Computed values

crystal  symmetry  case  theory  remark  substitution energy [eV]
Pd$_{8}$Sc$_{2}$Te  P4/mmm  Ta$_{\mathrm{Sc}}$, 1 of 6 replaced  MS-B86bl  doubtful: it includes the strain energy of another functional's geometry  1.5
AlLa$_{5}$Pd$_{2}$  Fmmm  Sn$_{\mathrm{Al}}$, 1 of 4 replaced  DFT-PBEsol  -  -1.3